DFT results

Formula, Symmetry, System, Method, Remark, Result
ordered Mg0.2Cd0.8Se, R3m, -, r2SCAN with spin–orbit coupling, -, intrinsic carrier conc. (T = 900 K) 1.3e+16 cm^-3
ordered Sr3.5Ca0.5PdO6, R32, -, r2SCAN meta-GGA, signs depend on the cell's orientation, ionic part of the EO coefficient r11 -0.39 pm/V; ionic part of the EO coefficient r41 0.22 pm/V
RbEu2F8, C2/m, at 300 K, r2SCAN meta-GGA, "metallic, and in good metals electrons carry most of the heat; the lattice part leaves out scattering by electrons, so may be too high", lattice thermal conductivity along the a axis 2.4 W/mK; κ_ph ∥ b 1.6 W/mK; c-axis lattice thermal conductivity 2.4 W/mK
CsNdTe2, R-3m, -, r2SCAN+rVV10 and r2SCAN, -, electron Fröhlich parameter α_e 1.71; electron polaron binding energy 31 meV; electron polaron effective mass 0.65 m_e; Fröhlich coupling constant α for holes 1.75; polaronic binding energy of a hole 32 meV; effective mass of the hole polaron 0.69 m_e
Cu3Ti-type Cu3Sn, -, -, r2SCAN meta-GGA, -, energy below which phonons contribute half of the electrical resistivity at 77 K 11 meV
Bi3ScS6, R-3, hole carriers, HSE06 with spin–orbit coupling, -, peak thermoelectric power factor per relaxation time at 300 K 19 ×10¹⁰ W/(m K² s); peak thermoelectric power factor per relaxation time at 600 K 25 ×10¹⁰ W/(m K² s); peak thermoelectric power factor per relaxation time at 900 K 28 ×10¹⁰ W/(m K² s)
AgCo(SO4)2, C2/m, -, r2SCAN+U, has imaginary modes; without LO-TO splitting, maximum zone-center phonon frequency (no LO-TO splitting) 1170 cm-1
FeV(P2O7)2, P1, -, r2SCAN+U and HSE06, -, wavenumber of the most intense infrared band 983 cm-1; integrated IR intensity (strongest peak) 3468 km/mol; sum of infrared (IR) band intensities 29149 km/mol; maximum polar LO phonon wavenumber 1285 cm-1